{"formula": "monoclinic Mn6SSe2Te3", "sg": "Pm, no. 6", "xc": "DFT (PBEsol)", "remark": "not the ground state", "softest optical mode frequency at q = 0 (negative if unstable) [cm-1]": 32.28}
{"formula": "cubic MnAl", "sg": "Pm-3m, no. 221", "xc": "DFT (r2SCAN)", "V/N [Å³/atom]": 14}
{"formula": "cubic LiAg2Si", "sg": "Fm-3m, no. 225", "xc": "WC", "density of states within about 0.2 eV of the Fermi energy [states/eV per atom]": 0.243, "⟨vF⟩ [10⁵ m/s]": 10.90}
{"formula": "monoclinic PbCl2", "sg": "P2_1/m, no. 11", "case": "under biaxial strain of +1% in the (100) plane", "xc": "LAK", "E_strained − E_unstrained [meV atom⁻¹]": 0.542, "mean in-plane stress (negative in compression) [GPa]": 0.311}